Simulation summary

Calculations on randomly placed Mo atoms on Si sites in MoSi2 (I4/mmm) (3.2 per 100 lattice sites, or 5% of the Si sites, begun with parallel moments) with DFT (PBEsol) (remark: relaxed without spin) yield a shortest distance from Mo to the nearest Mo of 2.28 Å, a shortest distance from Mo to the nearest Si of 2.41 Å and a shortest distance from Si to the nearest Si of 2.50 Å.